First-principles data

When the (11-20) surface plane of trigonal AuIn2SnBi intermetallic (P3m1, No. 156) (6.8 Å film) is calculated with r2SCAN, the density of states within about 0.2 eV of the Fermi level is 0.377 states/eV per atom.
We ran HSE06 on a thin film exposing the (010) face of strontium silver germanide (Sr2Ag2Ge) (about 12 Å thick (on the ordered crystal's own axes), with Zn for the outermost Ag) and found that its calculated band gap is 0.0 eV.
We ran PBEsol on In substituting for Sc (8-fold site) in Sc5Ge3 (P63/mcm) (1 in 20) and found that its substitution energy is 1.6 eV.
We ran PBEsol on Nb2CoNi3 (P63/mmc) and found that its density of states within about 0.4 eV of the Fermi level is 1.397 states/eV per atom, its spin polarisation near the Fermi level is -1.32 %, its shear modulus (Hill average) is 100.6 GPa, its Young's modulus (Hill average) is 264.0 GPa, its elastic constant C11 is 372.4 GPa and its elastic constant C12 is 181.3 GPa.